Computed values

O6V2Zn in No. 5, biaxial ε∥ = +1.6%, (001) plane by r²SCAN (remark: doubtful: this method may have relaxed the cell to another structure than the given one) -> hole effective mass (harmonic mean over directions) 2.196 mₑ
β-Si3N4 in P63/m, at 10 GPa by r²SCAN -> hole effective mass (harmonic mean over directions) 0.989 mₑ
O4TaY in No. 12 by GGA-PBEsol (remark: doubtful) -> hole effective mass (harmonic mean over directions) 7.779 mₑ
Mo2S3Se in No. 156, +1.2% [1-100] uniaxial strain by GFN1-xTB (tight binding) (remark: doubtful: it relaxed to a cell whose proportions differ from the given one's by over 8%) -> hole effective mass (harmonic mean over directions) 1.211 mₑ, strain energy Es 1.083 meV/atom, axial stress under uniaxial loading (tensile positive) 1.529 GPa
Ba2O6TiZr in No. 225 by RPBE -> hole effective mass (harmonic mean over directions) 1.245 mₑ
GeSi7 in No. 215 by GGA-PBEsol (remark: doubtful: the gap is so narrow that the bands may be inverted) -> hole effective mass (harmonic mean over directions) 0.209 mₑ
CdGa4MgO8 in No. 216 by GGA-PBEsol (remark: doubtful) -> hole effective mass (harmonic mean over directions) 3.402 mₑ
MgZn5O6 in P3m1, +2% biaxial strain in the (0001) plane by GGA-PBE -> hole effective mass (harmonic mean over directions) 0.579 mₑ, strain energy Es 6.112 meV/atom, mean in-plane stress (negative in compression) 3.919 GPa
CsRbCl2 in P-3m1 by GGA-PBEsol (remark: doubtful) -> hole effective mass (harmonic mean over directions) 1.918 mₑ
LaLuAl2O6 in I-42m, at 1.5 GPa by r2SCAN+D3(BJ) -> hole effective mass (harmonic mean over directions) 1.128 mₑ
AlGaInP3 in No. 8, biaxial ε∥ = +0.8%, (100) plane by rev-vdW-DF2 -> hole effective mass (harmonic mean over directions) 0.234 mₑ
Ag2BiGaO4 in P-3m1 by GGA-PBEsol -> hole effective mass (harmonic mean over directions) 1.628 mₑ, isotropic shear modulus μ (Hill approximation) 25.16 GPa, VRH-averaged elastic modulus E 70.12 GPa, elastic stiffness c11 122.8 GPa, elastic stiffness c12 71.33 GPa